At the transition-state theory on r²SCAN+rVV10 (no better than guessing on published processes) level, the initial uptake of bis(ethylcyclopentadienyl)ruthenium after the inhibitor aniline (100 Pa; a layer with a one-molecule gap in each cell wherever it stays) on bare Co(0001) vs. methylated a-SiO₂ as a SiOCH model (2.8 nm⁻² Si-CH₃, 1.4 nm⁻² OH) (precursor pressure at the surface 10 Pa) (remark: this method missed its lab check on sticking probabilities; first steps on ideal surfaces, not a film's selectivity; one patch of a glass that a learned potential made; the limits are for a further step that takes 1 s or no time; the slab may have a lower form; this approach missed its lab check on selectivity; uptake on Co(0001) may be too high; uptake on SiOCH is rough) shows a lower limit of the common logarithm of the Co(0001)-to-SiOCH uptake-rate ratio at 150 °C of 18.8 and an upper limit of log10 of the uptake rate on Co(0001) over that on SiOCH at 150 °C of 22.8.